First-principles data

InGaZnO4 [P2/m], N on O's site next to a vacancy of O, Ga and Zn ordered in rows, charge 0, spin 1/2, on the O site with 2 Ga and 2 Zn at a mean 1.99 Å and the O site with 2 Ga and 2 Zn at a mean 2.03 Å, about C1 symmetry, nucleus: Zn with 4 O at 1.96 to 2.17 Å, 3.32 Å from the atom with the most spin
functional: r2SCAN on HSE06 geometries
remark: this charge is never the stable one
⁶⁷Zn quadrupolar coupling constant C$_{Q}$: 34.0 MHz
Voronoi spin population of the atom: 0.136 electrons

wurtzite zinc oxide [P6$_{3}$mc, No. 186], $\mathrm{N_{i}}$ defect, charge +2, spin 1/2, about Cs symmetry, nucleus: Zn with 3 O at 1.92 to 1.93 Å, 2.92 Å from the atom with the most spin, mean of 2 alike
functional: r2SCAN on HSE06 geometries
remark: this charge is never the stable one
⁶⁷Zn quadrupolar coupling constant C$_{Q}$: 41.6 MHz
Voronoi spin population of the atom: 0.006 electrons

bixbyite indium oxide, $\mathrm{Zn_{In}}$ defect, charge +1, spin 1, on the In site with 6 O at a mean 2.19 Å, about C2 symmetry, nucleus: Zn with 4 O at 1.97 to 2.11 Å, part of the defect, 2.6 Å from the atom with the most spin
functional: PBEsol on HSE06 geometries
remark: a lower, rearranged state exists
⁶⁷Zn quadrupolar coupling constant C$_{Q}$: -6.98 MHz
Voronoi spin population of the atom: 0.040 electrons

c-silicon, $\mathrm{Cu_{i}}$–$\mathrm{Zn_{Si}}$ complex, charge 0, spin 1/2, about Cs symmetry, nucleus: Zn with 4 Si at 2.27 to 2.55 Å and 1 Cu at 2.32 Å, part of the defect, 2.55 Å from the atom with the most spin
functional: r2SCAN on HSE06 geometries
remark: the sign means little, as η is near 1
⁶⁷Zn quadrupolar coupling constant C$_{Q}$: -34.3 MHz

4H-silicon carbide, $\mathrm{Zn_{Si}}$ defect, 4H polytype, charge -1, spin 1/2, on the hexagonal site of Si, about Cs symmetry, nucleus: Zn with 4 C at 2.00 to 2.17 Å, part of the defect, 2.17 Å from the atom with the most spin
functional: HSE
⁶⁷Zn quadrupolar coupling constant C$_{Q}$: 45.9 MHz
EFG asymmetry parameter η: 0.07
Voronoi spin population of the atom: 0.075 electrons
net s-electron spin within the atom's projector augmented-wave sphere: -0.007 electrons
p contribution to the site's PAW-sphere spin magnetisation: 0.045 electrons
d-orbital spin population in the atom's PAW sphere: 0.032 electrons